Calculated properties

Within transition-state theory on rev-vdW-DF2//r2SCAN+rVV10, the reaction [C6H5N]H* + Hf(NMe2)4 → [C6H5N]Hf(NMe2)3* + HNMe2 (Hf(NMe2)4 = tetrakis(dimethylamido)hafnium) at a full inhibitor layer of aniline (bound by aniline → C6H6N* + ½ H2; 4.0 per nm²) on Ru(0001) + (2×2)-O_hcp at θ = 1/4 (1.76 nm² supercell, gas pressure 10 Pa) (remark: not checked against measurements; from a constrained structure, not a true saddle; with estimated vibrations) is found to have a log k (base 10, k in s⁻¹) for the surface reaction from the adsorbed state at 250 °C of -32.1.
TiBr4 adsorbed on bare (100) face of TiN (1.16 nm² supercell, gas pressure 10 Pa) was studied in transition-state theory on r2SCAN+rVV10 (remark: not checked against measurements), where its log10 θ_mol,eq (fractional, non-reactive) at 250 °C equals 0.0.
Bis(ethylcyclopentadienyl)ruthenium adsorbed on a full inhibitor layer of thiophene (bound by thiophene → C4H3S* + ½ H2; 4.7 per nm²) on bare Cu(111) slab (1.48 nm² surface unit cell) was studied in transition-state theory on optB88-vdW//r2SCAN+rVV10 (remark: not checked against measurements; with estimated vibrations), where its activation energy of non-dissociative desorption at 250 °C (Arrhenius) equals 0.80 eV, its lg(k_des/s⁻¹), molecular desorption, T = 150 °C equals 8.7, its lg(k_des/s⁻¹), molecular desorption, T = 250 °C equals 10.5 and its lg(k_des/s⁻¹), molecular desorption, T = 350 °C equals 11.7.
The reaction HfCp(NMe2)3 → Hf(C5H5)(NMe2)2* + NMe2* (HfCp(NMe2)3 = (cyclopentadienyl)tris(dimethylamido)hafnium) at a full inhibitor layer of butanethiol (bound by BuSH → C4H9S* + ½ H2; 6.1 per nm²) on bare W(110) slab (1.48 nm² supercell, gas pressure 10 Pa) was studied in transition-state theory on rev-vdW-DF2//r2SCAN+rVV10 (remark: not checked against measurements; from a constrained structure, not a true saddle; with estimated vibrations), where its log k (base 10, k in s⁻¹) for the surface reaction from the adsorbed state at 250 °C equals -84.7.
Within optB88-vdW//r2SCAN+rVV10, the reaction RuCp2 → Ru(C5H5)* + C5H5* (RuCp2 = bis(cyclopentadienyl)ruthenium) on bare amorphous Al₂O₃ surface (1.11 nm² surface unit cell) (remark: r2SCAN+rVV10 missed its lab check on barriers; a lower path may exist; includes a rearrangement of the surface; one patch of a glass that a learned potential made) is found to have an activation barrier from the adsorbed state of 2.53 eV.
The reaction O-H* + GaMe3 → O-GaMe2* + CH4 (GaMe3 = trimethylgallium) at a full inhibitor layer of (dimethylamino)trimethylsilane (bound by SiMe3(NMe2) + H* → SiC3H9* + C2H7N; 2.5 per nm²) on a-HfO₂ (6.7 OH/nm²) (1.19 nm² surface unit cell) was studied in optB88-vdW//r2SCAN+rVV10 (remark: not checked against measurements; one patch of a glass that a learned potential made), where its ΔE‡ relative to the separated reactants equals -0.15 eV, its activation barrier from the adsorbed state equals 0.55 eV, its inhibitor-induced shift in transition-state energy (inhibited minus uninhibited surface, each at its best site) equals 0.36 eV, its energy of the adsorbed products relative to the separated reactants equals -1.71 eV and its overall energy change of reaction from isolated reactants to isolated products equals -1.63 eV.
Within optB88-vdW//r2SCAN+rVV10, the reaction [C6H5O3P]H* + Ru(EtCp)2 → [C6H5O3P]Ru(EtCp)* + EtCpH (Ru(EtCp)2 = bis(ethylcyclopentadienyl)ruthenium) at a full inhibitor layer of phenylphosphonic acid (bound by PhPO3H2 + OH* → PC6H6O3* + H2O; 3.4 per nm²), less one molecule per cell, on a-SiO₂ (4.1 OH/nm²) (1.45 nm² surface unit cell) (remark: not checked against measurements; an unconfirmed saddle; one patch of a glass that a learned potential made; the slab has a lower form) is found to have a ΔE‡ relative to the separated reactants of 1.21 eV and an activation barrier from the adsorbed state of 2.36 eV.
Within transition-state theory on rev-vdW-DF2//r2SCAN+rVV10, MoCl5 adsorbed on a full inhibitor layer of iodoethane (bound by EtI → C2H5* + I*; 2.6 per nm²), less one molecule per cell, on bare Mo(110) slab (1.54 nm² supercell, gas pressure 10 Pa) (remark: not checked against measurements; the inhibitors move aside, over an unknown barrier; with estimated vibrations) is found to have a log10 θ_mol,eq (fractional, non-reactive) at 400 °C of 0.0.
The reaction C4H11O3Si* + H2O → Si(nBu)(OH)3 + OH* at a full inhibitor layer of butyltrihydroxysilane (bound by Si(nBu)(OH)3 + NH2* → SiC4H11O3* + NH3; 3.4 per nm²) on a-Si₃N₄ with 4.3 NH₂/nm² and 4.3 NH/nm² (1.16 nm² supercell, gas pressure 10 Pa) was studied in transition-state theory on r2SCAN+rVV10 (remark: this method missed its lab check on layers' densities and losses; its edge-sharing tetrahedra may be unusually reactive; one patch of a glass that a learned potential made; the slab has a lower form), where its log10[k_des(product) (s⁻¹)] at 250 °C equals 8.7 and its lg of the reactive collision probability at the surface at 250 °C equals -16.9.